DFT results

crystal & space group & system & method & result \\
\hline
SrCu$_{2}$ThTe$_{4}$ & P-3m1 & - & HSEsol & magnetic moment 0.00 μB/atom \\
K$_{3}$AgBr$_{4}$ & Pm-3m & - & hybrid DFT (HSE06) & theoretical min. direct gap 3.51 eV \\
barium monoferrite & P-31m & transition: Néel & r2SCAN+U fit to orders, mean field & Néel temperature in the mean-field approximation from a fit to the energies of magnetic configurations 1317 K \\
Li$_{2}$(BF$_{4}$)F & I4$_{1}$/amd & - & DFT (r2SCAN) & D$_{calc}$ 2.51 g/cm^3; ΔE vs. competing phases 29 meV atom⁻¹; E$_{coh}$ 4.86 eV per atom \\